First-principles data

Mg3La4Co2(110) (space group P2/m), 9.9 Å thin film
functional: HSE03
near-Fermi-level density of states (DOS, window half-width ≈ 0.2 eV): 0.748 states/eV per atom

RhNi2Te6 (space group P-31m)
functional: PBEsol
near-Fermi-level density of states (DOS, window half-width ≈ 0.2 eV): 0.425 states/eV per atom

Nb5Cu (space group P4/mmm)
functional: r²SCAN+SOC
near-Fermi-level density of states (DOS, window half-width ≈ 0.2 eV): 0.960 states/eV per atom

TaV2Fe3(110) (space group P4/mmm), 9.9 Å thin film
functional: HSE06
near-Fermi-level density of states (DOS, window half-width ≈ 0.2 eV): 0.419 states/eV per atom

Ti3MoAl2(11-20) (space group P-3m1), 8.9 Å thin film
functional: r2SCAN
near-Fermi-level density of states (DOS, window half-width ≈ 0.2 eV): 0.908 states/eV per atom

MgLa2P2, (100)-cut slab, around 12 Å in thickness, indices relative to the ordered structure's axes, outermost La exchanged for Y
functional: HSE06
near-Fermi-level density of states (DOS, window half-width ≈ 0.2 eV): 0.426 states/eV per atom

MgAl2B6 (space group P6/mmm), (10-10) surface, 18.2 Å film
functional: r²SCAN+D4
near-Fermi-level density of states (DOS, window half-width ≈ 0.2 eV): 0.130 states/eV per atom

Nb8Sn(100) (space group I4/mmm), 9.8 Å thin film
functional: HSE06
near-Fermi-level density of states (DOS, window half-width ≈ 0.2 eV): 0.845 states/eV per atom

PdNi(11-20) (space group P3m1), 4.0 Å thin film
functional: r2SCAN
near-Fermi-level density of states (DOS, window half-width ≈ 0.2 eV): 0.958 states/eV per atom
spin polarisation near the Fermi level: -66.64 %
largest on-site spin moment: 1.031 Bohr magnetons

Co3Ga(100) (space group I4/mmm), 5.4 Å thin film
functional: r²SCAN+rVV10
near-Fermi-level density of states (DOS, window half-width ≈ 0.2 eV): 0.620 states/eV per atom
spin polarisation near the Fermi level: -46.75 %
largest on-site spin moment: 1.919 Bohr magnetons

ZrMoS2Te2 (space group Cm), isolated sheet, 1 ML
functional: MGGAC
near-Fermi-level density of states (DOS, window half-width ≈ 0.2 eV): 0.715 states/eV per atom

In8GaBi2 (space group Immm), (010) surface, 8.0 Å film
functional: r²SCAN+SOC
remark: doubtful
near-Fermi-level density of states (DOS, window half-width ≈ 0.2 eV): 0.366 states/eV per atom

MnFe2Co, (11-20)-cut slab, thickness ~7 Å, Pd replacing the outermost Mn atoms
functional: r2SCAN
near-Fermi-level density of states (DOS, window half-width ≈ 0.2 eV): 0.872 states/eV per atom
spin polarisation near the Fermi level: -58.17 %
largest on-site spin moment: 3.134 Bohr magnetons

TaNb2Ge2(101) (space group P4/mbm), 9.4 Å thin film
functional: r2SCAN
near-Fermi-level density of states (DOS, window half-width ≈ 0.2 eV): 0.530 states/eV per atom

La2CrAl3(10-10) (space group P6_3/mmc), 9.9 Å thin film
functional: HSE06
near-Fermi-level density of states (DOS, window half-width ≈ 0.2 eV): 0.463 states/eV per atom
spin polarisation near the Fermi level: 14.98 %
largest on-site spin moment: 3.905 Bohr magnetons

AgAl(100) (space group P4/mmm), 12.8 Å thin film
functional: r2SCAN
near-Fermi-level density of states (DOS, window half-width ≈ 0.2 eV): 0.304 states/eV per atom

MnFe2Ni3(100) (space group P4/nmm), 7.0 Å thin film
functional: LDA
near-Fermi-level density of states (DOS, window half-width ≈ 0.2 eV): 1.265 states/eV per atom
spin polarisation near the Fermi level: -31.68 %
largest on-site spin moment: 3.907 Bohr magnetons

Sc3RuAg2, (110)-cut slab, around 9 Å in thickness, indices relative to the ordered structure's axes, outermost Ag exchanged for Cu
functional: PBEsol
near-Fermi-level density of states (DOS, window half-width ≈ 0.2 eV): 0.856 states/eV per atom

Co2NiCu (space group P3m1), (11-20) surface, 7.4 Å film
functional: vdW-DF-C09
near-Fermi-level density of states (DOS, window half-width ≈ 0.2 eV): 0.977 states/eV per atom
largest on-site spin moment: 1.867 Bohr magnetons

PtPb2 (space group I4/mcm)
functional: SOGGA
near-Fermi-level density of states (DOS, window half-width ≈ 0.2 eV): 0.517 states/eV per atom

Mn3Ga2Al2 (space group C2/m)
functional: r2SCAN
near-Fermi-level density of states (DOS, window half-width ≈ 0.2 eV): 0.530 states/eV per atom
spin polarisation near the Fermi level: -30.08 %
largest on-site spin moment: 3.084 Bohr magnetons

BaPtAuBiSb (space group P21/m), (010) surface, 4.8 Å film
functional: r2SCAN
near-Fermi-level density of states (DOS, window half-width ≈ 0.2 eV): 0.453 states/eV per atom

LaTi2Rh2(100) (space group I4/mmm), 8.5 Å thin film
functional: AM05
near-Fermi-level density of states (DOS, window half-width ≈ 0.2 eV): 1.308 states/eV per atom

Hf3TaRh2(110) (space group P4/mmm), 6.9 Å thin film
functional: PBEsol
near-Fermi-level density of states (DOS, window half-width ≈ 0.2 eV): 1.014 states/eV per atom